DFT results

compound, system, method, remark, quadrupole coupling C_Q of ⁶⁷Zn [MHz]
"InGaZnO₄ (amorphous, low density, 4.75 g/cm³)", "Zn atom (bonded to 4 O at 1.92 to 2.15 Å), no defects, quench #6", HSE06 on r²SCAN geometries, such values missed their lab check; a learned potential made the glass, 27.7